First-principles data

| Compound | Symmetry | Case | Functional | Adsorption energy of CH by RPBE [eV] |
|---|---|---|---|---|
| VFe₄ | Fmmm | (001) facet, slab: large | RPBE | 0.84 |